Relaxed structures from a DFT study of the reaction B(C2H5)2* → BH(C2H5)* + C2H4(g) (β-hydride elimination; the group's β H atom goes to the B atom that bore the alkyl) at the two atoms of one dimer (Si-B(C2H5)2 and Si-H) on otherwise H-covered Si(001)-2×1

They can include metastable forms, forms that only their symmetry keeps from distorting, and reference structures, such as a clean host or a free molecule. Many lattices were held, and may come from another functional. Learned potentials proposed many of the starting structures, and made any amorphous part.

A slab (1 B, 4 C, 57 H and 112 Si atoms), relaxed in r2SCAN+rVV10 with the first 64 atoms held:
174
Lattice="15.3748 0 0 0 15.3748 0 0 0 27.5" pbc="T T F"
H 1.922 0.789 6
H 5.766 0.789 6
H 9.609 0.789 6
H 13.453 0.789 6
H 1.922 3.055 6
H 5.766 3.055 6
H 9.609 3.055 6
H 13.453 3.055 6
H 1.922 4.633 6
H 5.766 4.633 6
H 9.609 4.633 6
H 13.453 4.633 6
H 1.922 6.899 6
H 5.766 6.899 6
H 9.609 6.899 6
H 13.453 6.899 6
H 1.922 8.476 6
H 5.766 8.476 6
H 9.609 8.476 6
H 13.453 8.476 6
H 1.922 10.742 6
H 5.766 10.742 6
H 9.609 10.742 6
H 13.453 10.742 6
H 1.922 12.32 6
H 5.766 12.32 6
H 9.609 12.32 6
H 13.453 12.32 6
H 1.922 14.586 6
H 5.766 14.586 6
H 9.609 14.586 6
H 13.453 14.586 6
Si 1.922 1.922 6.968
Si 5.766 1.922 6.968
Si 9.609 1.922 6.968
Si 13.453 1.922 6.968
Si 1.922 5.766 6.968
Si 5.766 5.766 6.968
Si 9.609 5.766 6.968
Si 13.453 5.766 6.968
Si 1.922 9.609 6.968
Si 5.766 9.609 6.968
Si 9.609 9.609 6.968
Si 13.453 9.609 6.968
Si 1.922 13.453 6.968
Si 5.766 13.453 6.968
Si 9.609 13.453 6.968
Si 13.453 13.453 6.968
Si 0 1.922 8.327
Si 3.844 1.922 8.327
Si 7.687 1.922 8.327
Si 11.531 1.922 8.327
Si 0 5.766 8.327
Si 3.844 5.766 8.327
Si 7.687 5.766 8.327
Si 11.531 5.766 8.327
Si 0 9.609 8.327
Si 3.844 9.609 8.327
Si 7.687 9.609 8.327
Si 11.531 9.609 8.327
Si 0 13.453 8.327
Si 3.844 13.453 8.327
Si 7.687 13.453 8.327
Si 11.531 13.453 8.327
Si 3.876 0 9.683
Si 7.654 0 9.683
Si 11.563 0 9.682
Si 15.342 0 9.683
Si 3.881 3.845 9.686
Si 7.652 3.844 9.685
Si 11.561 3.843 9.68
Si 15.345 3.843 9.68
Si 3.879 7.687 9.685
Si 7.654 7.687 9.685
Si 11.562 7.687 9.682
Si 15.343 7.687 9.682
Si 3.88 11.53 9.684
Si 7.652 11.531 9.684
Si 11.56 11.532 9.68
Si 15.343 11.533 9.679
Si 1.922 0 10.955
Si 9.609 -0.001 10.956
Si 1.925 3.844 10.954
Si 9.607 3.844 10.955
Si 1.924 7.687 10.955
Si 9.609 7.687 10.956
Si 1.923 11.533 10.951
Si 9.607 11.53 10.955
Si 5.765 0 11.124
Si 13.452 -0.001 11.122
Si 13.453 3.837 11.111
Si 5.768 3.851 11.135
Si 5.766 7.687 11.13
Si 13.453 7.688 11.117
Si 5.767 11.526 11.131
Si 13.452 11.537 11.112
Si 1.922 1.923 12.268
Si 9.609 1.922 12.268
Si 1.926 5.765 12.27
Si 9.608 5.765 12.27
Si 1.922 9.612 12.265
Si 9.606 9.609 12.27
Si 1.922 13.452 12.268
Si 9.607 13.451 12.269
Si 5.766 1.922 12.526
Si 13.452 1.921 12.52
Si 5.772 5.774 12.546
Si 13.454 5.756 12.503
Si 5.771 9.603 12.538
Si 13.451 9.619 12.505
Si 5.765 13.452 12.526
Si 13.451 13.452 12.521
Si 0.1 5.758 13.746
Si 11.433 5.757 13.742
Si 0.099 9.619 13.744
Si 11.43 9.614 13.746
Si 0.108 1.922 13.759
Si 3.733 1.923 13.763
Si 7.798 1.924 13.763
Si 11.422 1.921 13.761
Si 3.73 5.77 13.778
Si 7.813 5.788 13.785
Si 3.728 9.609 13.766
Si 7.807 9.586 13.778
Si 7.797 13.45 13.764
Si 0.107 13.453 13.759
Si 3.733 13.453 13.764
Si 11.42 13.451 13.761
Si 10.849 7.683 14.947
Si 0.714 0 14.977
Si 3.122 0 14.979
Si 8.405 -0.001 14.979
Si 0.711 3.844 14.977
Si 3.119 3.842 14.984
Si 8.412 3.847 14.979
Si 10.819 3.846 14.974
Si 0.675 7.689 14.953
Si 3.07 7.694 14.972
Si 0.712 11.53 14.976
Si 3.12 11.531 14.981
Si 8.404 11.524 14.978
Si 10.813 11.527 14.976
Si 10.812 15.373 14.978
Si 8.448 7.693 15.051
H 0.146 7.69 16.349
H 11.44 7.682 16.32
H 0.18 0 16.371
H 3.653 0.001 16.375
H 7.873 0 16.375
H 11.346 -0.001 16.372
H 0.174 3.847 16.369
H 3.646 3.834 16.381
H 7.891 3.835 16.38
H 11.355 3.852 16.368
H 5.864 5.821 16.372
H 3.518 7.717 16.391
H 0.174 11.526 16.369
H 3.651 11.529 16.376
H 7.875 11.53 16.376
H 11.351 11.527 16.37
H 5.68 8.315 16.533
B 7.794 7.684 16.972
C 6.27 7.779 17.284
C 5.792 6.309 17.351
H 9.833 9.43 17.48
H 4.748 6.251 17.669
H 9.693 6.944 17.915
H 6.388 5.721 18.055
C 8.832 7.583 18.136
H 6.085 8.253 18.257
C 9.339 9.026 18.37
H 8.518 9.704 18.624
H 8.37 7.216 19.062
H 10.062 9.055 19.189

A slab (1 B, 4 C, 57 H and 112 Si atoms), relaxed in r2SCAN+rVV10 with the first 64 atoms held:
174
Lattice="15.3748 0 0 0 15.3748 0 0 0 27.5" pbc="T T F"
H 1.922 0.789 6
H 5.766 0.789 6
H 9.609 0.789 6
H 13.453 0.789 6
H 1.922 3.055 6
H 5.766 3.055 6
H 9.609 3.055 6
H 13.453 3.055 6
H 1.922 4.633 6
H 5.766 4.633 6
H 9.609 4.633 6
H 13.453 4.633 6
H 1.922 6.899 6
H 5.766 6.899 6
H 9.609 6.899 6
H 13.453 6.899 6
H 1.922 8.476 6
H 5.766 8.476 6
H 9.609 8.476 6
H 13.453 8.476 6
H 1.922 10.742 6
H 5.766 10.742 6
H 9.609 10.742 6
H 13.453 10.742 6
H 1.922 12.32 6
H 5.766 12.32 6
H 9.609 12.32 6
H 13.453 12.32 6
H 1.922 14.586 6
H 5.766 14.586 6
H 9.609 14.586 6
H 13.453 14.586 6
Si 1.922 1.922 6.968
Si 5.766 1.922 6.968
Si 9.609 1.922 6.968
Si 13.453 1.922 6.968
Si 1.922 5.766 6.968
Si 5.766 5.766 6.968
Si 9.609 5.766 6.968
Si 13.453 5.766 6.968
Si 1.922 9.609 6.968
Si 5.766 9.609 6.968
Si 9.609 9.609 6.968
Si 13.453 9.609 6.968
Si 1.922 13.453 6.968
Si 5.766 13.453 6.968
Si 9.609 13.453 6.968
Si 13.453 13.453 6.968
Si 0 1.922 8.327
Si 3.844 1.922 8.327
Si 7.687 1.922 8.327
Si 11.531 1.922 8.327
Si 0 5.766 8.327
Si 3.844 5.766 8.327
Si 7.687 5.766 8.327
Si 11.531 5.766 8.327
Si 0 9.609 8.327
Si 3.844 9.609 8.327
Si 7.687 9.609 8.327
Si 11.531 9.609 8.327
Si 0 13.453 8.327
Si 3.844 13.453 8.327
Si 7.687 13.453 8.327
Si 11.531 13.453 8.327
Si 3.877 0 9.683
Si 7.654 0 9.683
Si 11.563 0 9.683
Si 15.342 0 9.683
Si 3.88 3.845 9.685
Si 7.653 3.844 9.684
Si 11.561 3.843 9.68
Si 15.345 3.843 9.68
Si 3.879 7.687 9.684
Si 7.653 7.687 9.685
Si 11.561 7.687 9.682
Si 15.343 7.687 9.681
Si 3.88 11.53 9.684
Si 7.653 11.531 9.684
Si 11.56 11.532 9.681
Si 15.343 11.533 9.679
Si 1.922 0 10.955
Si 9.609 -0.001 10.956
Si 1.924 3.844 10.954
Si 9.607 3.844 10.954
Si 1.923 7.687 10.955
Si 9.608 7.688 10.957
Si 1.922 11.533 10.951
Si 9.606 11.529 10.956
Si 5.766 0.001 11.125
Si 13.452 -0.001 11.122
Si 13.453 3.837 11.111
Si 5.768 3.85 11.134
Si 5.766 7.687 11.13
Si 13.452 7.688 11.117
Si 5.767 11.527 11.131
Si 13.452 11.537 11.112
Si 1.923 1.923 12.268
Si 9.609 1.922 12.268
Si 1.925 5.765 12.269
Si 9.608 5.765 12.269
Si 1.92 9.612 12.263
Si 9.604 9.608 12.273
Si 1.923 13.453 12.268
Si 9.608 13.451 12.269
Si 5.766 1.923 12.527
Si 13.452 1.921 12.519
Si 5.772 5.773 12.544
Si 13.453 5.757 12.504
Si 5.771 9.604 12.537
Si 13.45 9.618 12.506
Si 5.766 13.453 12.526
Si 13.451 13.452 12.521
Si 0.1 5.758 13.745
Si 11.431 5.757 13.743
Si 0.099 9.618 13.744
Si 11.428 9.613 13.748
Si 0.108 1.921 13.758
Si 3.733 1.923 13.763
Si 7.799 1.923 13.764
Si 11.422 1.921 13.76
Si 3.73 5.769 13.777
Si 7.813 5.786 13.783
Si 3.728 9.61 13.762
Si 7.804 9.585 13.782
Si 7.798 13.45 13.765
Si 0.108 13.453 13.759
Si 3.734 13.453 13.764
Si 11.421 13.45 13.762
Si 0.715 0 14.977
Si 3.123 0.001 14.98
Si 8.406 -0.001 14.98
Si 10.814 -0.001 14.978
Si 0.71 3.844 14.976
Si 3.117 3.842 14.984
Si 8.412 3.847 14.98
Si 10.819 3.845 14.975
Si 0.678 7.689 14.953
Si 3.073 7.695 14.969
Si 10.845 7.682 14.95
Si 0.713 11.53 14.976
Si 3.121 11.53 14.98
Si 8.403 11.524 14.98
Si 10.812 11.526 14.978
Si 8.442 7.69 15.054
H 0.15 7.689 16.349
H 11.437 7.679 16.322
H 0.181 0.001 16.371
H 3.654 0.001 16.375
H 7.875 0 16.375
H 11.348 0.001 16.372
H 0.172 3.847 16.368
H 3.643 3.833 16.381
H 7.893 3.836 16.38
H 11.356 3.849 16.368
H 5.793 5.791 16.37
H 3.522 7.721 16.387
H 0.176 11.525 16.369
H 3.653 11.525 16.375
H 7.877 11.533 16.379
H 11.348 11.525 16.372
H 5.682 8.289 16.59
B 7.79 7.6 16.974
C 6.272 7.716 17.313
C 5.75 6.262 17.358
H 9.838 9.292 17.581
H 4.71 6.23 17.691
H 9.691 6.79 17.867
H 6.339 5.643 18.041
C 8.829 7.414 18.126
H 6.121 8.173 18.301
C 9.331 8.844 18.442
H 8.506 9.507 18.719
H 8.369 6.993 19.029
H 10.042 8.83 19.271

A slab (1 B, 2 C, 53 H and 112 Si atoms), relaxed in r2SCAN+rVV10 with the first 64 atoms held:
168
Lattice="15.3748 0 0 0 15.3748 0 0 0 27.5" pbc="T T F"
H 1.922 0.789 6
H 5.766 0.789 6
H 9.609 0.789 6
H 13.453 0.789 6
H 1.922 3.055 6
H 5.766 3.055 6
H 9.609 3.055 6
H 13.453 3.055 6
H 1.922 4.633 6
H 5.766 4.633 6
H 9.609 4.633 6
H 13.453 4.633 6
H 1.922 6.899 6
H 5.766 6.899 6
H 9.609 6.899 6
H 13.453 6.899 6
H 1.922 8.476 6
H 5.766 8.476 6
H 9.609 8.476 6
H 13.453 8.476 6
H 1.922 10.742 6
H 5.766 10.742 6
H 9.609 10.742 6
H 13.453 10.742 6
H 1.922 12.32 6
H 5.766 12.32 6
H 9.609 12.32 6
H 13.453 12.32 6
H 1.922 14.586 6
H 5.766 14.586 6
H 9.609 14.586 6
H 13.453 14.586 6
Si 1.922 1.922 6.968
Si 5.766 1.922 6.968
Si 9.609 1.922 6.968
Si 13.453 1.922 6.968
Si 1.922 5.766 6.968
Si 5.766 5.766 6.968
Si 9.609 5.766 6.968
Si 13.453 5.766 6.968
Si 1.922 9.609 6.968
Si 5.766 9.609 6.968
Si 9.609 9.609 6.968
Si 13.453 9.609 6.968
Si 1.922 13.453 6.968
Si 5.766 13.453 6.968
Si 9.609 13.453 6.968
Si 13.453 13.453 6.968
Si 0 1.922 8.327
Si 3.844 1.922 8.327
Si 7.687 1.922 8.327
Si 11.531 1.922 8.327
Si 0 5.766 8.327
Si 3.844 5.766 8.327
Si 7.687 5.766 8.327
Si 11.531 5.766 8.327
Si 0 9.609 8.327
Si 3.844 9.609 8.327
Si 7.687 9.609 8.327
Si 11.531 9.609 8.327
Si 0 13.453 8.327
Si 3.844 13.453 8.327
Si 7.687 13.453 8.327
Si 11.531 13.453 8.327
Si 3.876 0 9.682
Si 7.655 0 9.682
Si 11.565 0 9.68
Si 15.342 0 9.683
Si 3.877 3.844 9.683
Si 7.654 3.844 9.684
Si 11.561 3.844 9.682
Si 15.342 3.844 9.683
Si 3.877 7.687 9.684
Si 7.654 7.687 9.684
Si 11.561 7.687 9.683
Si 15.341 7.687 9.683
Si 3.879 11.53 9.683
Si 7.655 11.531 9.682
Si 11.565 11.531 9.68
Si 15.342 11.532 9.681
Si 1.922 0 10.955
Si 9.611 -0.001 10.95
Si 1.922 3.845 10.955
Si 9.608 3.846 10.956
Si 1.921 7.687 10.955
Si 9.607 7.685 10.958
Si 1.923 11.532 10.953
Si 9.61 11.532 10.951
Si 5.764 -0.001 11.121
Si 13.453 0 11.122
Si 5.765 3.845 11.125
Si 13.451 3.843 11.121
Si 5.765 7.685 11.126
Si 13.451 7.688 11.122
Si 5.768 11.528 11.126
Si 13.453 11.533 11.119
Si 1.922 1.922 12.268
Si 9.611 1.92 12.264
Si 1.92 5.766 12.27
Si 9.6 5.765 12.276
Si 1.921 9.611 12.266
Si 9.613 9.611 12.265
Si 1.923 13.453 12.269
Si 9.612 13.453 12.264
Si 5.765 1.921 12.522
Si 13.453 1.921 12.521
Si 5.766 5.765 12.532
Si 13.447 5.765 12.521
Si 5.771 9.604 12.53
Si 13.45 9.613 12.519
Si 5.765 13.452 12.522
Si 13.452 13.453 12.523
Si 0.109 1.922 13.76
Si 3.734 1.923 13.762
Si 7.799 1.914 13.754
Si 11.422 1.92 13.758
Si 0.103 5.763 13.757
Si 3.73 5.767 13.768
Si 7.794 5.768 13.778
Si 11.417 5.767 13.762
Si 0.105 9.613 13.755
Si 3.733 9.611 13.76
Si 7.809 9.597 13.764
Si 11.42 9.614 13.759
Si 7.799 13.45 13.754
Si 0.109 13.453 13.76
Si 3.735 13.453 13.762
Si 11.421 13.452 13.762
Si 0.716 0 14.978
Si 3.124 0.001 14.979
Si 10.812 0 14.977
Si 0.714 3.844 14.979
Si 3.121 3.843 14.982
Si 8.408 3.831 14.972
Si 10.813 3.841 14.975
Si 0.701 7.689 14.97
Si 3.104 7.693 14.973
Si 8.399 7.672 15.031
Si 10.81 7.693 14.975
Si 0.716 11.531 14.978
Si 3.123 11.531 14.979
Si 8.401 11.531 14.976
Si 10.809 11.532 14.981
Si 8.405 15.37 14.975
H 5.799 6.083 16.146
H 0.182 -0.001 16.372
H 3.657 0.001 16.373
H 11.345 0.001 16.372
H 0.179 3.843 16.372
H 3.654 3.838 16.377
H 7.891 3.798 16.371
H 11.344 3.838 16.371
H 0.172 7.69 16.366
H 3.607 7.713 16.378
H 11.364 7.695 16.362
H 0.182 11.53 16.372
H 3.657 11.528 16.373
H 11.344 11.531 16.374
H 7.86 11.559 16.366
H 7.868 15.371 16.368
B 7.736 8.107 16.873
C 5.926 6.186 17.23
H 5.744 8.343 17.33
H 8.339 9.016 17.377
H 6.605 5.392 17.55
C 6.483 7.557 17.598
H 4.954 5.998 17.692
H 6.576 7.665 18.686
